Simulation summary

WCs<sub>3</sub>O<sub>3</sub>F<sub>3</sub> (space group R3) was studied in DFT (LDA), where its heat of formation equals -2.80 eV per atom.
In<sub>2</sub>Cu (space group Fm-3m) was studied in DFT (r2SCAN), where its heat of formation equals -0.07 eV per atom.
CuS<sub>2</sub>Cl (space group C222<sub>1</sub>) was studied in rVV10, where its heat of formation equals -0.38 eV per atom.
Au2Cu3AgIn2 (space group C222) was studied in hybrid DFT (HSE06), where its heat of formation equals -0.11 eV per atom.
Ag<sub>2</sub>NaKTe<sub>2</sub> (space group P-3m1) was studied in MACE-MPA-0 (machine-learned potential), where its heat of formation equals -0.63 eV per atom.
AlRh<sub>6</sub>Mo (space group P4/mmm) was studied in DFT (r2SCAN), where its heat of formation equals -0.42 eV per atom.
Ge4SnC3 (space group P3m1) was studied in OFR2, where its heat of formation equals 0.62 eV per atom.
Within PET-OMAD-S (machine-learned potential), ZnAgAu<sub>2</sub> (space group P4/mmm) is found to have a heat of formation of -0.16 eV per atom.
Pb<sub>2</sub>Sn<sub>2</sub>SSe<sub>2</sub>Te (space group Pmm2) was studied in hybrid DFT (HSE06), where its heat of formation equals -0.43 eV per atom.
Within DFT-PBEsol, Sn<sub>2</sub>AuAg<sub>2</sub> (space group P3m1) is found to have a heat of formation of -0.01 eV per atom.
Mg<sub>2</sub>Cd<sub>2</sub>SeS<sub>3</sub> (space group C2) was studied in PET-MAD-S 1.6 (machine-learned potential), where its heat of formation equals -1.22 eV per atom.
Within rVV10, Ba2SrTl3S3Cl3 (space group Cm) is found to have a heat of formation of -1.75 eV per atom.
Within SG4, Ba3Be3AsP2H3 (space group R3) (remark: doubtful: it includes the strain energy of another functional's geometry) is found to have a heat of formation of -0.68 eV per atom.
Al<sub>6</sub>Ga<sub>3</sub>Zr<sub>2</sub>Hf (space group Fmmm) was studied in MS2 (remark: doubtful: it includes the strain energy of another functional's geometry), where its heat of formation equals -0.51 eV per atom.
MgAu2S4 (space group I41/a) was studied in DFT (LDA) (remark: doubtful: it includes the strain energy of another functional's geometry), where its heat of formation equals -0.53 eV per atom.
CuInTe2 (space group I-42d) was studied in DFT (r2SCAN) (remark: doubtful: it includes the strain energy of another functional's geometry), where its heat of formation equals -0.37 eV per atom. Experiment gives it a formation enthalpy of -107.1 kJ/mol.
Within PBEsol+D3, Zn<sub>4</sub>Ca (space group I4/mmm) is found to have a heat of formation of -0.18 eV per atom.
Within r2SCAN+SOC, SnHgCu<sub>2</sub>S<sub>2</sub>TeSe (space group Cm) (remark: doubtful: it includes the strain energy of another functional's geometry) is found to have a heat of formation of -0.31 eV per atom.
In<sub>4</sub>LaCa (space group Imm2) was studied in PET-OMat-S (machine-learned potential), where its heat of formation equals -0.47 eV per atom.
PdSrSb (space group P-6m2) was studied in hybrid DFT (HSE06), where its heat of formation equals -1.04 eV per atom.
Au3In4 (space group R-3m) was studied in rev-vdW-DF2 (remark: doubtful: it includes the strain energy of another functional's geometry), where its heat of formation equals -0.14 eV per atom.
Within GAM, Hf<sub>3</sub>TiB<sub>4</sub> (space group Pmm2) is found to have a heat of formation of -0.75 eV per atom.
NiPdV (space group P-6m2) was studied in RPA@r2SCAN, where its heat of formation equals -0.15 eV per atom.
ordered In0.5Al0.25Ga0.25Te (space group Cm) was studied in GAM (remark: doubtful: it relaxed to a cell whose proportions differ from the given one's by over 8%), where its heat of formation equals -0.14 eV per atom.
PdZnIn4 (space group P4/mmm) was studied in DFT (LDA) (remark: doubtful: it includes the strain energy of another functional's geometry), where its heat of formation equals -0.21 eV per atom.
Within DFT (LDA), Au<sub>2</sub>Ti (space group P4/nmm) is found to have a heat of formation of -0.33 eV per atom.
ZnMg<sub>2</sub>O<sub>3</sub> (space group Immm) was studied in RPA@r2SCAN, where its heat of formation equals -2.59 eV per atom.
Within SevenNet-l3i5 (machine-learned potential), CoTa<sub>8</sub>Si<sub>3</sub> (space group P422) is found to have a heat of formation of -0.49 eV per atom.
Within MACE-MPA-0 (machine-learned potential), Mo<sub>2</sub>SiGe<sub>3</sub> (space group C2) is found to have a heat of formation of -0.18 eV per atom.
SnIn<sub>2</sub> (space group C2/m) was studied in hybrid DFT (HSE06) (remark: doubtful: it relaxed to a cell whose proportions differ from the given one's by over 8%), where its heat of formation equals 0.05 eV per atom.
Within SCAN, Fe<sub>4</sub>Nb (space group I4/mmm) (remark: doubtful: it includes the strain energy of another functional's geometry) is found to have a heat of formation of -0.01 eV per atom.
BiCsN (space group C2/m) was studied in r2SCAN+SOC, where its heat of formation equals -0.34 eV per atom.